Simulation summary

Compound	Space group	Theory	Result
orthorhombic Ba-Sn compound Ba3Sn13	Amm2, no. 38	r²SCAN	D(EF) with spin-orbit interaction 0.47 per eV per atom
trigonal Pb3Zn3PoO6(PO4)2	P321, no. 150	r²SCAN	shortest P–O distance 1.52 Å; shortest Zn–O distance 1.93 Å; shortest Po–O distance 2.04 Å; shortest Pb–O distance 2.38 Å